First-principles data

Compound & Space group & Case & Method & Remark & Result \\
\hline
RuSi & Pm-3m & Cu migration by the vacancy mechanism, on Si's site, paired with a vacancy of Si & RPBE on r2SCAN geometries & not checked against measurements; may not be converged with the cell's size & solute-vacancy binding energy (positive if they attract) -0.22 eV \\
bare Pt(111) & - & reaction Si2H6 → SiH3* + SiH3* (dissociative adsorption), 1.07 nm² cell & rev-vdW-DF2//r2SCAN+rVV10 & not checked against measurements; its electronic state is in doubt; other bonds change too & reaction energy (from the separated reactants to the product) -4.55 eV \\
BN & F-43m, #216 & Mn interstitial & HSE06 & - & distance from the Mn atom to its nearest neighbour, B (charge +2) 1.81 Å; distance from the Mn atom to its nearest neighbour, B (charge +1) 1.78 Å; distance from the Mn atom to its nearest neighbour, B (charge 0) 1.78 Å; distance from the Mn atom to its nearest neighbour, B (charge -1) 1.81 Å \\
the aqueous cleavage of the Si-O bond of Si(CF3)(OH)2-OSiH3 (a cluster model of a low-k film or a silane's monolayer) by H3PO4 & - & 3 further explicit waters, etchant at 1 mol/L, associative path & ωB97M-V/SMD//B3LYP-D4 & this method missed its lab check; in ωB97M-V/SMD it lies below a neighboring minimum, so is no barrier from that side & Gibbs energy of the second transition state relative to the separated reactants (H transfer, 25 °C) 37.0 kJ/mol \\
the gas-phase ligand exchange WH3F3 + BH3 → WH4F2 + BH2F & - & - & CCSD(T)//ωB97X-D3(BJ) & not checked against measurements & reaction enthalpy at 298 K -26.6 kJ/mol \\
substrate-free Hf0.5Zr0.5O2 film 6 cation layers thick, cut parallel to the (101) plane of the tetragonal P42/nmc crystal & - & indexing cell 3.6 × 3.6 × 5.2 Å, Hf–Zr alternating-plane order, bare faces, 1 Mg-for-Hf and 1 O vacancy per 45 Å² cell, dopants in the second cation layer from the surface & LDA on r2SCAN+rVV10 geometries & not checked against measurements; the doped film is only metastable & solution energy (taking up rock-salt MgO and giving off monoclinic HfO2) 0.210 eV per Mg; change on doping in the vacuum-level step (face near the dopants minus far face) -0.92 eV \\
additional F atom in a-Cu50Ta50 & - & in one cell, at the highest saddle of the easiest endless path, with nearby atoms Ta 2.12, Ta 2.17, Cu 2.27, Cu 2.32, Ta 2.34, Ta 2.66, Ta 2.72 Å away & r²SCAN & a learned potential made the glass & imaginary vibrational frequency of F in the fixed host (lowest of three modes) 133 cm⁻¹; vibrational frequency of F in the fixed host (middle of three modes) 273 cm⁻¹; vibrational frequency of F in the fixed host (highest of three modes) 380 cm⁻¹ \\
4H-SiC & P63mc & P on Si's site next to a vacancy of Si, 4H polytype, charge -3, Cs symmetry, local vibrational mode: the 2nd highest of 3 found about its light atoms, mostly of atoms other than the defect's P, in a phonon gap & PBEsol at r2SCAN's lattice & its lab check passed, but had no case like this; the defect has a further local mode, which wasn't calculated & harmonic wavenumber 699 cm-1 \\